Computed values

| compound | symmetry | functional | remark | top optical phonon [cm-1] |
|---|---|---|---|---|
| orthorhombic CoIr2W | Ama2 | MACE-MPA-0 (machine-learned potential) | without LO-TO splitting | 211 |